DFT results

Compound & Symmetry & System & Theory & Remark & Result \\
\hline
AlFeLa$_{2}$O$_{6}$ & I4/m, No. 87 & - & HSE06 & not the ground state & computed gap between filled and empty levels 3.503 eV; largest spin moment on one atom 4.192 μB \\
Pb6S2Se3Te & P-3m1 & neutral Se vacancy (site 1 of 2), 48-atom cell & LDA & - & computed gap between filled and empty levels 0.199 eV \\
PdZrBa$_{2}$O$_{6}$ & Fm-3m, No. 225 & vanadium incorporated on the Zr sublattice, 1 in 4 & PBEsol & - & computed gap between filled and empty levels 0.000 eV \\
monoclinic BaBiO3 & C2/m & Y substituting for Ba, 1 in 6 & WC & - & computed gap between filled and empty levels 0.000 eV \\
Ti3InN & Pm-3m & Sn substituting for Ti, 16.7% Sn & HSE06 & - & computed gap between filled and empty levels 0.000 eV \\
tantalum diselenide & - & neutral Se$_{\mathrm{Ta}}$ in a sheet, 36-atom cell & PBEsol & - & computed gap between filled and empty levels 0.000 eV \\
SnSi$_{7}$Ge$_{8}$ & P-42m, No. 111 & neutral v$_{\mathrm{Si}}$ (site 2 of 4), 32-atom cell & GFN1-xTB (tight binding) & - & computed gap between filled and empty levels 0.000 eV \\
GeSb$_{4}$Se$_{4}$ & P-3m1, No. 164 & Al$_{\mathrm{Ge}}$, 14.3% Al & r²SCAN & - & computed gap between filled and empty levels 0.000 eV \\
Nb$_{2}$AsP & C2, No. 5 & Ti$_{\mathrm{Nb}}$ (site 3 of 5), 1 in 16 & r2SCAN+D3(BJ)-ATM & doubtful & computed gap between filled and empty levels 0.000 eV \\
SnGe$_{10}$Si & Cm, No. 8 & neutral Si$_{\mathrm{i}}$, 36-atom cell & LAK & - & computed gap between filled and empty levels 0.000 eV \\
GaRuSr$_{4}$O$_{8}$ & Cmmm, No. 65 & neutral v$_{\mathrm{O}}$ (next to 1 Ga), 28-atom cell & HSE06 & not the ground state & computed gap between filled and empty levels 1.589 eV; net spin moment of the cell 4 μB; largest spin moment on one atom 1.288 μB \\
In2Ga2PAs3 & Fmm2 & neutral In interstitial, 32-atom cell & HSE06 & - & computed gap between filled and empty levels 0.000 eV \\
PdZrAs & P6$_{3}$/mmc, No. 194 & Zn$_{\mathrm{Pd}}$, 1 in 12 & r²SCAN & - & computed gap between filled and empty levels 0.000 eV \\
CuGe2P3 & Cc & neutral P vacancy (site 3 of 3), 36-atom cell & LDA & - & computed gap between filled and empty levels 0.000 eV \\
Pb$_{2}$MgSSe$_{2}$ & P3m1, No. 156 & neutral v$_{\mathrm{Mg}}$, 24-atom cell & LDA & - & computed gap between filled and empty levels 0.000 eV \\
Mo$_{3}$S$_{5}$Se & P3m1, No. 156 & As$_{\mathrm{S}}$ (site 2 of 5), 1 in 20 & r2SCAN+rVV10 & - & computed gap between filled and empty levels 0.000 eV \\